{"compound": "Cu2 Hf1 Te3", "space_group": "C2/m", "system": "-3.6% uniaxial strain along [100]", "method": "PBEsol", "strain energy per atom [meV per atom]": 8.522, "tension-positive uniaxial stress [GPa]": -3.209}
{"compound": "Au1 Fe1 Ga2 Rh4", "space_group": "P4/mmm", "system": "+3% biaxial strain in the (001) plane", "method": "PET-OMat-S (machine-learned potential)", "remark": "doubtful: it relaxed to a cell whose proportions differ from the given one's by over 8%", "strain energy per atom [meV per atom]": 8.148, "average in-plane normal stress (+ tensile, − compressive) [GPa]": 3.141}
{"compound": "CaZnO2", "space_group": "Pmmn", "system": "+2.4% biaxial strain in the (001) plane", "method": "rigid-ion Morse (force field)", "strain energy per atom [meV per atom]": 10.24, "average in-plane normal stress (+ tensile, − compressive) [GPa]": 5.745}
{"compound": "Cd3ZnS2Te2", "space_group": "R3m", "system": "+0.5% biaxial strain in the (0001) plane", "method": "Stillinger-Weber (force field)", "strain energy per atom [meV per atom]": 0.415, "average in-plane normal stress (+ tensile, − compressive) [GPa]": 0.480}